First-principles data

Task: estimate the optB88-vdW//r2SCAN+rVV10 result for bis(2,4-dimethylpentadienyl)ruthenium adsorbed on a full inhibitor layer of bis(dimethylamino)dimethylsilane (bound by SiMe2(NMe2)2 → SiC6H17N2* + ½ H2; 1.9 per nm²), less one molecule per cell, on bare (0001) face of ruthenium (surface cell area 1.57 nm²) (remark: not checked against measurements).
Answer: molecular ΔE_ads (negative for binding) -0.26 eV

Task: estimate the rev-vdW-DF2//r2SCAN+rVV10 result for butylamine adsorbed on methyl-functionalized amorphous SiO2 (model of SiOCH) with 2.8 Si-CH3/nm² and 1.4 OH/nm² (surface cell area 1.45 nm²) (remark: not checked against measurements; one patch of a glass that a learned potential made; the slab may have a lower form).
Answer: molecular ΔE_ads (negative for binding) -1.03 eV

Q: What does rev-vdW-DF2//r2SCAN+rVV10 give for MoO2Cl2 adsorbed on a full inhibitor layer of acetylacetone (enol) (bound by Hacac + NH2* → C5H7O2* + NH3; 3.4 per nm²) on a-Si3N4 surface bearing 4.3 NH2 groups and 4.3 NH groups per nm² (surface cell area 1.16 nm²) (remark: not checked against measurements; one patch of a glass that a learned potential made; the slab has a lower form)?
A: The molecular ΔE_ads (negative for binding) is -0.84 eV.

Task: estimate the HSE06-D3(BJ)//r2SCAN+rVV10 result for Mo(CO)6 adsorbed on a full inhibitor layer of 1-octanethiol (bound by OctSH + OH* → C8H17S* + H2O; 4.5 per nm²), less one molecule per cell, on amorphous Al2O3 with 7.2×10¹⁴ OH/cm² (surface cell area 1.11 nm²) (remark: not checked against measurements; one patch of a glass that a learned potential made; the slab has a lower form).
Answer: molecular ΔE_ads (negative for binding) -0.51 eV